Calculated properties

[LDA] tricopper arsenide (Cu3As) in I-43d, -2.25% uniaxial strain parallel to [001]: average DOS within approximately ±0.4 eV of the Fermi level = 0.243 states/eV per atom, E_strain = 2.280 meV per atom, uniaxial stress (tension positive) = -2.276 GPa
[r²SCAN+D3(BJ)] VMo3Te2S6 in Pm: average DOS within approximately ±0.4 eV of the Fermi level = 0.345 states/eV per atom
[PBE] Ti4HfSe10 in P-3m1: average DOS within approximately ±0.4 eV of the Fermi level = 0.296 states/eV per atom
[PBEsol] Ir3Ge7 in Im-3m, -1% uniaxial strain along [001]: average DOS within approximately ±0.4 eV of the Fermi level = 0.196 states/eV per atom, E_strain = 1.320 meV per atom, uniaxial stress (tension positive) = -2.446 GPa
[r2SCAN] CaMgCuS3 in P-62m (remark: doubtful): average DOS within approximately ±0.4 eV of the Fermi level = 0.495 states/eV per atom
[PBE+SOC] BaSrPt10 in P6/mmm, +2% biaxial strain in the (0001) plane: average DOS within approximately ±0.4 eV of the Fermi level = 0.823 states/eV per atom
[LDA] CuPb2Tl2O6 in I4/mmm, at a pressure of 5 GPa: average DOS within approximately ±0.4 eV of the Fermi level = 0.110 states/eV per atom
[r2SCAN] MoSiC2 in P3m1, ordering with P3m1 symmetry, 38% of pairs unlike: average DOS within approximately ±0.4 eV of the Fermi level = 0.395 states/eV per atom
[vdW-DF2] Mo3ReS4Se4 in P3m1, -2.25% biaxial strain in the (0001) plane, other dimensions held: average DOS within approximately ±0.4 eV of the Fermi level = 0.250 states/eV per atom, near-E_F spin polarization = 7.00 %, highest spin moment of any atom = 0.176 Bohr magnetons
[rSCAN] Ti2GaS4 in Fd-3m, at 9 GPa: average DOS within approximately ±0.4 eV of the Fermi level = 0.605 states/eV per atom
[PBE] InZn8Y2Na in Pmm2, -0.8% uniaxial strain parallel to [001]: average DOS within approximately ±0.4 eV of the Fermi level = 0.489 states/eV per atom, E_strain = 0.378 meV per atom, uniaxial stress (tension positive) = -0.616 GPa
[LAK] Co12Mo2NbTa in P-6m2 (remark: doubtful): average DOS within approximately ±0.4 eV of the Fermi level = 0.740 states/eV per atom, near-E_F spin polarization = -20.58 %, highest spin moment of any atom = 1.057 Bohr magnetons